DFT results

We ran rev-vdW-DF2 on the band of the Si-H stretch of SiH bonded to two Cl and N (one mode per cell) at the reacting site after the step N-H* + SiHCl3 → N-SiHCl2* + HCl on (0001) surface of β-Si₃N₄ bearing 6.0 NH₂ and 6.0 NH per square nanometer (1.5 nm² supercell) (remark: such values missed their lab check in r2SCAN+rVV10; the product may have lower forms) and found that its harmonic wavenumber is 2200 cm-1.

We ran r2SCAN with semicore states on an O atom (bonded to 1 Ga and 2 Zn at 1.85 to 2.03 Å) in amorphous 1:3:6 indium-gallium-zinc oxide (quenched sample no. 8, free of defects) (remark: such values missed their lab check; a learned potential made the glass) and found that its quadrupole coupling C_Q of ¹⁷O is 5.63 MHz.

When the etch step (*O)2SiCl2 + HCl(g) + H2O(g) → (*O)SiCl3 + *OH + H2O(g) (HCl breaking the Si-O back bond, with H2O as the proton's relay) on (0001) face of alpha-quartz SiO₂ bearing 9.7 geminal silanols per square nanometer (1.44 nm² supercell) is calculated with r2SCAN+rVV10 (remark: this method missed its lab check on barriers; a lower path may exist; a proton is already shared or passed in the adsorbed state), the activation barrier (from the adsorbed state) is 2.08 eV.

When the etch step (*F)(*PH)GaF2 → the surface without it + GaF3(g) (GaF3 leaving; once the site has reacted with 3 HF) on unpassivated GaP(110) surface (surface unit cell of 1.25 nm²) is calculated with rev-vdW-DF2//r2SCAN+rVV10 (remark: not checked against measurements; it's only for a move to another site; the saddle may be that of another motion), the activation barrier is 0.55 eV, the reverse barrier (from the adsorbed products) is 0.50 eV and the overall barrier (largest rise from any state to a later one, desorption included) is 1.87 eV.

When substitutional vanadium on the Al site in α-Al₂O₃ (R3̄c, rhombohedral) (most favourable atomic arrangement for each defect charge) is calculated with r2SCAN meta-GGA (remark: not checked against measurements), the transition level above valence band (+1/0) is 2.24 eV, the pressure coefficient of the transition level's height above the valence band (+1/0) is 7 meV/GPa and the pressure coefficient of the transition level's depth below the conduction band (+1/0) is 43 meV/GPa.

We ran HSE06 on r2SCAN geometries on a Zn atom (bonded to 5 O; to 4 O without the defect; 3.50 Å from the defect) at an O vacancy holding one H (charge -1; as H on metal; the missing O was bonded to 1 Ga and 3 Zn; nearest metals Ga at 1.8 Å, Zn at 2.1 Å, Zn at 2.2 Å, Zn at 2.8 Å and Zn at 3.2 Å) in amorphous GaZnO_x (Ga/Zn = 1/2) (remark: such values missed their lab check; a learned potential made the glass; metals trap two of the electrons, and in HSE06 such forms are almost never as stable as charge +1) and found that its quadrupole coupling C_Q of ⁶⁷Zn is -18.2 MHz.

When the La interstitial defect in hydrogenated amorphous silicon nitride with excess Si (SiN:H, 13 at.% H) (total charge +3, EF halfway between the band edges, sample mean over cells with the metal at each cell's lowest-energy site) is calculated with DD-PBE0 on r2SCAN geometries (remark: not checked against measurements; the glass is a bond-switching model), the solution energy (against a free La atom) is -3.27 eV.

We ran rev-vdW-DF2 on the reaction Ru(C6H6)(tmm)* → Ru(tmm)* + C6H6* on Ru(0001) precovered with 7.5 NH per nm² (1.59 nm² cell, tmm: trimethylenemethane) (remark: this method missed its lab check on clean surfaces' barriers; the layer has a lower arrangement that the search missed; the path may rise further; any barrier to entering the layer is left out; only an estimate, as no saddle converged) and found that its energy of the transition state relative to the gas-phase reactant is 0.16 eV.

We ran r2SCAN+rVV10 on a shorted capacitor of polar (Pca21) Hf0.5Zr0.5O2 (001) between W(110) electrodes (8 cation planes thick, ordered alloy, bcc W strained to fit the film, abrupt single-domain model, polarization counted from cubic fluorite, with Mg in place of all the outermost cations and 1 O removed for each outermost cation at its top interface) (remark: not checked against measurements; such voltages were far off in lab checks, mostly with the wrong sign) and found that its built-in voltage (top electron barrier minus bottom, at zero displacement field) is 0.73 V.

When the reaction O-H* + O-Ta(NtBu)(NEt2)2* → (O)2Ta(NtBu)(NEt2)* + HNEt2 (later ligand exchange; following O-H* + Ta(NtBu)(NEt2)3 → O-Ta(NtBu)(NEt2)2* + HNEt2; the grafted Ta is bonded to one O and one OH of the surface) on hydroxylated hexagonal La₂O₃(0001) at a coverage of 10.0 OH per nm² (surface cell area 1.20 nm²) is calculated with HSE06-D3(BJ)//r2SCAN+rVV10 (remark: r2SCAN+rVV10 missed its lab check on barriers; may be largely strain; other bonds change too), the activation barrier is 0.46 eV and the reverse barrier (from the adsorbed products) is 0.24 eV.

When substitutional Bi on the Ga site (Bi_Ga) in zinc blende GaAs (spin-polarized, total moment 1 μB at charge state +1 and 0 μB at charge state 0) is calculated with r2SCAN meta-GGA (remark: this method missed its lab check), the transition level above valence band (+1/0) is 0.54 eV and the transition level below conduction band (+1/0) is 0.41 eV.

We ran HSE06 hybrid DFT on an O atom (bonded to 2 Si at 1.66 to 1.67 Å with an angle of 166°; 5.5 Å from the defect's centre; 2.8 Å into the amorphous SiO2 from the Si/SiO2 interface at the channel's lower face) at an O vacancy (charge 0; 2.6 Å into the amorphous SiO2 from the SiO2/HfO2 interface nearest the channel's lower face) in a stack of HfO2/SiO2 on Si(001) (remark: one small model of the interface) and found that its intrinsic-atomic-orbital (IAO) charge of O (ground state) is -0.89 e.

When Mo(CO)₆ on the clean wurtzite ZnO(101̄0) surface (adsorbed as the whole molecule, 0.75 per square nanometre) is calculated with r2SCAN+rVV10 (remark: not checked against measurements), the adsorption energy (negative if bound) is -1.53 eV.

We ran r2SCAN meta-GGA on Ge on Y's site next to Ge on Y's site in cubic Y2O3 (Ia-3) (charge 0, on the Y site with 6 O at 2.25 to 2.33 Å and the Y site with 6 O at 2.28 Å) (remark: such values missed their lab check) and found that its initial-state O 1s binding-energy shift from the perfect crystal (one atom 3.5 Å from the defect's centre) is -0.51 eV, its initial-state O 1s binding-energy shift from the perfect crystal (one atom 3.6 Å from the defect's centre) is 0.97 eV, its initial-state O 1s binding-energy shift from the perfect crystal (one atom 3.8 Å from the defect's centre) is 0.40 eV and its initial-state O 1s binding-energy shift from the perfect crystal (one atom 4.4 Å from the defect's centre) is -0.74 eV.

When the gas-phase metathesis (C5H5)2WH2 + BCl₃ → (C5H5)2WHCl + BHCl₂ is calculated with ωB97M-V//ωB97X-D3(BJ) (remark: not checked against measurements), the activation enthalpy at 298 K (from separated reactants, singlet path) is 46.4 kJ/mol.

When a single Cr atom adsorbed at a close-packed step of Al(100) is calculated with GGA-PBEsol (remark: the same calculation in r2SCAN+rVV10 missed its lab check on metal adatoms), the adsorption energy at the step's foot, from the free atom (negative if bound) is -3.200 eV.

We ran HSE06 hybrid DFT on a Sr–Cu defect pair (Sr_Hf–Cuᵢ) in monoclinic HfO₂ (most favourable atomic arrangement for each defect charge) (remark: not checked against measurements) and found that its relaxation volume (charge 0) is 19.7 Å³.

When a lone Ni adatom at a square-microfaceted A step on Ag(111) is calculated with transition-state theory on r2SCAN+rVV10 (remark: this method missed its lab check on barriers; functionals disagree on its spin), the rate per path of hopping along the step's foot (25 °C) is 390000 s⁻¹, the rate per path of hopping along the step's foot (100 °C) is 1e+07 s⁻¹, the rate per path of hopping along the step's foot (250 °C) is 4.1e+08 s⁻¹ and the rate per path of hopping along the step's foot (400 °C) is 3.2e+09 s⁻¹.

We ran RPBE on Cu diffusion in bulk Ir (remark: the same calculation in r2SCAN missed its lab check) and found that its activation energy including any defect formation is 3.81 eV.

When Os solute substituting for Pt at the 60° dislocation with Burgers vector 1/2⟨110⟩ in Pt (Fm3̄m, cubic) (1/2⟨110⟩(111) slip system, dislocation line along ⟨110⟩, one defect every 8.3 Å along the dislocation) is calculated with RPBE on PBEsol geometries (remark: the same calculation in r2SCAN missed its lab check in other metals; only the best place tried, as it's hardly bound or is repelled), the binding energy to the dislocation (positive if they attract) is 0.00 eV.

When Ni(CH₂CHCH₂)₂ on Al/Ni-terminated NiAl(110) in the presence of preadsorbed C₂H₅ (5.3 × 10¹⁴ cm⁻²) (0.94 nm² surface supercell) is calculated with optB88-vdW//rev-vdW-DF2 (remark: the same calculation in rev-vdW-DF2 missed its lab check on clean surfaces; the layer has a lower arrangement that the search missed), the adsorption energy (negative if bound) is -0.56 eV.

When a magnesium adatom on titanium (0001) is calculated with r2SCAN+rVV10 (remark: this method missed its lab check on metal adatoms), the adsorption energy from the free atom (negative if bound) is -2.141 eV.

When a Ga atom (bonded to 4 O; 3.43 Å from the defect) at an O vacancy holding one H (charge -1; as H on metal; the missing O was bonded to 1 In, 1 Ga and 1 Zn; nearest metals Ga at 1.5 Å, In at 1.9 Å, Zn at 2.4 Å, Ga at 3.4 Å and Ga at 3.6 Å) in amorphous 2:1:1 indium-gallium-zinc oxide is calculated with r2SCAN meta-GGA (remark: such values missed their lab check; a learned potential made the glass; it may ionize in a larger cell; metals trap two of the electrons, and in HSE06 such forms are almost never as stable as charge +1), the quadrupole coupling C_Q of ⁷¹Ga is 18.7 MHz and the field-gradient asymmetry η is 0.46.

When a Ga atom (neighbours O at 1.83, 1.96, 2.05 and 2.07 Å; H at 1.68 Å; nearest metal Ga at 2.94 Å; 1.68 Å from the defect) at an O vacancy holding two H (charge 0; as two H on metals; the missing O was bonded to 1 In and 2 Ga; nearest metals Ga at 2.0 Å, Ga at 2.2 Å, In at 2.3 Å, Ga at 2.8 Å and Ga at 3.5 Å) in amorphous InGaO_x (In/Ga = 1/2) is calculated with LAK ΔSCF on r2SCAN geometries (remark: not checked against measurements; a learned potential made the glass), the core-level Ga 2p binding-energy shift (relative to its element's mean in the defect-free film) is -0.06 eV.